{"compound": "Ga4Al3N3As4", "space_group": "R3m", "method": "PBE", "E_f [eV/atom]": -0.23}
{"compound": "2H-copper gallium oxide", "space_group": "P6_3/mmc", "system": "+1% biaxial strain in the (11-20) plane, other dimensions held", "method": "LDA", "average nearest-neighbor distance [Å]": 1.877, "shortest Ga–neighbor distance in the first coordination shell [Å]": 1.983, "maximum first-shell bond length around gallium [Å]": 1.994}
{"compound": "VSnS3Se", "space_group": "P3m1", "method": "MACE-MPA-0 (machine-learned potential)", "remark": "doubtful: it includes the strain energy of another functional's geometry", "E_f [eV/atom]": -0.46}
{"compound": "GePbCSn", "space_group": "Pmm2", "method": "PET-OMat-S (machine-learned potential)", "B_0 [GPa]": 51}
{"compound": "Ga4Se3S", "system": "2D sheet", "method": "LAK", "remark": "doubtful", "hole effective mass (harmonic mean over directions) [m0]": 2.942}
{"compound": "Ge7Si3", "space_group": "R3m", "system": "+1.5% uniaxial strain along [0001]", "method": "HSE06", "theoretical minimum direct energy gap [eV]": 1.076}
{"compound": "LiCd3", "space_group": "P63/mmc", "method": "PBE", "average volume per atom [Å^3/atom]": 20.1}
{"compound": "Al3PAsSb", "space_group": "Cm", "system": "+1.5% biaxial strain in the (001) plane", "method": "PBE", "average volume per atom [Å^3/atom]": 25.1}